Calculated properties

According to r2SCAN+U, Ba3Mn2RuO9 (R3m) has a crystallographic density D_x of 6.34 g/cm³ and an energy above the convex hull of competing phases of 12 meV atom⁻¹.

At the r2SCAN+U level, Mg30ZnNiO32 (P4/mmm) shows a crystallographic density D_x of 3.81 g/cm³ and an energy above the convex hull of competing phases of 3 meV atom⁻¹.

At the r²SCAN level, K4MgMo3O12 (P-1) shows a crystallographic density D_x of 3.14 g/cm³, an energy above the convex hull of competing phases of 2 meV atom⁻¹ and an atomisation energy per atom of 5.16 eV/atom.

According to r²SCAN, CdSc2Se4 (Fd-3m) has a crystallographic density D_x of 4.80 g/cm³, an energy above the convex hull of competing phases of -4 meV atom⁻¹ and an atomisation energy per atom of 4.38 eV/atom.

According to r2SCAN+rVV10, Er3GaS6 (Cmc2_1) has a crystallographic density D_x of 5.79 g/cm³ and an energy above the convex hull of competing phases of -6 meV atom⁻¹. Experiment gives it a density of 5.83 g/cm³ (orthorhombic, X-ray density).

At the r²SCAN level, Ir3Ge7-type Mo3Sb7 shows a crystallographic density D_x of 8.51 g/cm³, an energy above the convex hull of competing phases of 1 meV atom⁻¹, an atomisation energy per atom of 3.47 eV/atom and a N(E_F) of 0.90 per eV per atom.

At the r2SCAN+rVV10 level, Ga5Sb3S3 (Pmm2) shows a crystallographic density D_x of 4.63 g/cm³, an energy above the convex hull of competing phases of 93 meV atom⁻¹ and an atomisation energy per atom of 3.38 eV/atom.

At the r2SCAN+rVV10 level, Sn2TeSe (Pm) shows a crystallographic density D_x of 6.06 g/cm³, an energy above the convex hull of competing phases of 44 meV atom⁻¹, an atomisation energy per atom of 3.37 eV/atom and a N(E_F) of 0.02 per eV per atom.

According to r²SCAN, Ti2CN (R-3m) has a crystallographic density D_x of 5.16 g/cm³, an energy above the convex hull of competing phases of 8 meV atom⁻¹, an atomisation energy per atom of 6.93 eV/atom and a N(E_F) of 0.33 per eV per atom.

According to r²SCAN, CdSc2O2 (I4/mmm) has a crystallographic density D_x of 5.06 g/cm³, an energy above the convex hull of competing phases of 149 meV atom⁻¹, an atomisation energy per atom of 5.48 eV/atom and a N(E_F) of 0.22 per eV per atom.

At the r²SCAN level, Zr2TaC2 (C2/c) shows a crystallographic density D_x of 8.70 g/cm³, an energy above the convex hull of competing phases of 48 meV atom⁻¹, an atomisation energy per atom of 7.71 eV/atom and a N(E_F) of 0.32 per eV per atom.

According to r²SCAN, YMnB (P4/nmm) has a crystallographic density D_x of 5.11 g/cm³, an energy above the convex hull of competing phases of 50 meV atom⁻¹, an atomisation energy per atom of 4.83 eV/atom and a N(E_F) of 0.53 per eV per atom.

According to r2SCAN+U+rVV10, BiO2 (C2/c) has a crystallographic density D_x of 9.54 g/cm³ and an energy above the convex hull of competing phases of -23 meV atom⁻¹.

According to r2SCAN+rVV10, MgHg3Te4 (P-43m) has a crystallographic density D_x of 6.86 g/cm³, an energy above the convex hull of competing phases of 13 meV atom⁻¹ and an atomisation energy per atom of 2.12 eV/atom.

At the r²SCAN level, LaAgF4 (P-6) shows a crystallographic density D_x of 6.12 g/cm³, an energy above the convex hull of competing phases of 17 meV atom⁻¹ and an atomisation energy per atom of 5.09 eV/atom.

According to r²SCAN, CaZnSi (P6_3/mmc) has a crystallographic density D_x of 3.47 g/cm³, an energy above the convex hull of competing phases of 23 meV atom⁻¹, an atomisation energy per atom of 3.25 eV/atom and a N(E_F) of 0.26 per eV per atom.

At the r²SCAN level, SrSb3 (C2/m) shows a crystallographic density D_x of 5.70 g/cm³, an energy above the convex hull of competing phases of -2 meV atom⁻¹, an atomisation energy per atom of 2.97 eV/atom and a N(E_F) of 0.14 per eV per atom.

According to r²SCAN, PdCu4 (P4_2/m) has a crystallographic density D_x of 9.80 g/cm³, an energy above the convex hull of competing phases of 14 meV atom⁻¹, an atomisation energy per atom of 4.00 eV/atom and a N(E_F) of 0.30 per eV per atom.

According to r²SCAN, AgFeV2O7 (P-1) has a crystallographic density D_x of 4.45 g/cm³, an energy above the convex hull of competing phases of -1 meV atom⁻¹ and an atomisation energy per atom of 5.37 eV/atom.

According to r²SCAN, Mg3Ni2Ge (Fd-3m) has a crystallographic density D_x of 4.74 g/cm³, an energy above the convex hull of competing phases of -2 meV atom⁻¹, an atomisation energy per atom of 3.35 eV/atom and a N(E_F) of 0.49 per eV per atom.

At the r2SCAN+rVV10 level, Sr2Cu2CoO2Se2 (I4/mmm) shows a crystallographic density D_x of 6.23 g/cm³, an energy above the convex hull of competing phases of 27 meV atom⁻¹ and an atomisation energy per atom of 4.69 eV/atom.

At the r²SCAN level, La4Ga3Ge (Pmm2) shows a crystallographic density D_x of 6.24 g/cm³, an energy above the convex hull of competing phases of 15 meV atom⁻¹, an atomisation energy per atom of 4.29 eV/atom and a N(E_F) of 0.62 per eV per atom.

At the r²SCAN level, InGeCl3 (R3c) shows a crystallographic density D_x of 3.14 g/cm³, an energy above the convex hull of competing phases of 189 meV atom⁻¹ and an atomisation energy per atom of 2.97 eV/atom.

At the r²SCAN level, Cd3TeS2 (Cc) shows a crystallographic density D_x of 5.17 g/cm³, an energy above the convex hull of competing phases of 23 meV atom⁻¹ and an atomisation energy per atom of 2.60 eV/atom.

According to r²SCAN, LuMoO4 (P2/c) has a crystallographic density D_x of 7.95 g/cm³ and an atomisation energy per atom of 6.44 eV/atom.

According to r²SCAN, Zn2Sn2SbP3 (P222_1) has a crystallographic density D_x of 4.91 g/cm³, an energy above the convex hull of competing phases of 50 meV atom⁻¹ and an atomisation energy per atom of 2.95 eV/atom.

According to r²SCAN, NiCu7 (R-3m) has a crystallographic density D_x of 9.27 g/cm³, an energy above the convex hull of competing phases of 9 meV atom⁻¹, an atomisation energy per atom of 3.97 eV/atom and a N(E_F) of 0.36 per eV per atom.

At the PBEsol level, Co3Ni8 (C2/m) shows a crystallographic density D_x of 9.39 g/cm³, an energy above the convex hull of competing phases of 11 meV atom⁻¹ and a N(E_F) of 1.22 per eV per atom.

At the r2SCAN+rVV10 level, Mg2CdSe3 (Cc) shows a crystallographic density D_x of 4.11 g/cm³, an energy above the convex hull of competing phases of 17 meV atom⁻¹ and an atomisation energy per atom of 3.39 eV/atom.

According to r²SCAN, Y3AlN (Pm-3m) has a crystallographic density D_x of 4.71 g/cm³, an atomisation energy per atom of 5.21 eV/atom and a N(E_F) of 0.40 per eV per atom.

At the r2SCAN+rVV10 level, YSi3 (I4/mmm) shows a crystallographic density D_x of 4.10 g/cm³, an energy above the convex hull of competing phases of 146 meV atom⁻¹, an atomisation energy per atom of 5.05 eV/atom and a N(E_F) of 0.34 per eV per atom.

At the r²SCAN level, Bi6MgO12 (R-3) shows a crystallographic density D_x of 8.77 g/cm³, an energy above the convex hull of competing phases of 139 meV atom⁻¹, an atomisation energy per atom of 3.82 eV/atom and a N(E_F) of 0.21 per eV per atom.